* Na2MgTiTe4 in No. 10: DFT-PBEsol (remark: without LO-TO splitting) highest zone-center phonon frequency 245 cm⁻¹
* Tl3AsSe3 in No. 160, pressurized to 1 GPa: DFT-HSE06 lowest optical phonon at the zone centre (negative if imaginary) 17.84 cm⁻¹
* BeHg3TeS3 in No. 160, -2.4% uniaxial deformation along [1-100]: DFT-HSE06 mean transverse strain 0.793 %
* BaCa in Cmmm: WC calculated band gap 0.00 eV
* MoPt3Al2 in No. 123, at the lattice parameters of MoRh3Al2: DFT-HSE06 (remark: without LO-TO splitting) highest zone-center phonon frequency 385 cm⁻¹
* NiPTe in No. 156: BEEF-vdW volume 19.4 Å³ per atom
* ordered SrZn0.5Cd0.5OTe in No. 8: r2SCAN+D3(BJ) calculated smallest direct gap 2.040 eV
* KInO2 in No. 194, -1% (11-20) biaxial strain: DSH calculated smallest direct gap 5.348 eV
* Ru4As6BiP in No. 8: DFT-PBEsol volume 17.0 Å³ per atom
* Hf3Mo2Pd in No. 123, at the lattice parameters of Nb3Mo2Pd: WC density of states within about 0.2 eV of the Fermi level 0.864 states/eV per atom
* Nb2GaC MAX phase in P63/mmc, -1.2% biaxial strain in the (11-20) plane: DFT-PBEsol lowest optical phonon at the zone centre (negative if imaginary) 86.51 cm⁻¹
* Sc2ZnIn in P4/mmm, +6.75% shear strain between [100] and [001]: DFT-HSE06 calculated band gap 0.00 eV
* ordered Ga0.75Al0.25N in No. 166: DFT-PBEsol (remark: without LO-TO splitting) highest zone-center phonon frequency 709 cm⁻¹
* ordered Rb0.25K0.25Na0.5Mg0.25Zn0.75P in No. 8: DFT-PBEsol formation energy -0.45 eV per atom
* Ba2MgCd3Ge4 in C222, -1% biaxial strain in the (001) plane: DFT-HSE06 energy relative to the unstrained cell 1.360 meV/atom, mean in-plane stress, positive in tension -0.926 GPa
* Zr4S3SeTe4 in P3m1: DFT (LDA) density of states within about 0.4 eV of the Fermi level 0.362 states/eV per atom
* Y2Ge in No. 166: DFT-PBEsol volume 29.1 Å³ per atom
* CsZnTlF4 in No. 107: WC formation energy -2.26 eV per atom
* EuAg3Ga in No. 107: DFT-r2SCAN bulk modulus 65 GPa
* Hf2W3Mn in No. 166: MACE-MPA-0 (machine-learned potential) bulk modulus 232 GPa
* Ga4BP4Sb in R3m, at 3 GPa: DFT (LDA) volume 18.8 Å³ per atom
* C15 NbCr2: DFT-r2SCAN lowest optical phonon at the zone centre (negative if imaginary) 197.3 cm⁻¹
* Na5F4Br in I4/m: DFT-PBEsol mean electron effective mass 0.47 electron masses
* Sn2GeSiO8 in C2/m: mTASK hole mass (harmonic mean over directions) 1.396 m_e